Calculated properties

r2SCAN, at 0 K, by one route predicts that Ba<sub>2</sub>MoO<sub>5</sub> (Pna2<sub>1</sub>) has a P<sub>s</sub> of 25.8 μC cm⁻².
r2SCAN+U, at 0 K, by one route gives Li<sub>2</sub>Mg<sub>3</sub>HfW<sub>2</sub>O<sub>12</sub> (R3) a P<sub>s</sub> of 68.2 μC cm⁻².
r2SCAN, at 0 K, by one route gives Ta<sub>12</sub>MoO<sub>33</sub> (C2) a P<sub>s</sub> of 14.5 μC cm⁻².
r2SCAN, at 0 K, by one route gives SrCa<sub>3</sub>Hf<sub>4</sub>O<sub>12</sub> (R3c) a P<sub>s</sub> of 35.6 μC cm⁻².
r2SCAN, at 0 K, by one route predicts that Sr<sub>3</sub>Sc<sub>4</sub>O<sub>9</sub> (R3) has a P<sub>s</sub> of 11.0 μC cm⁻².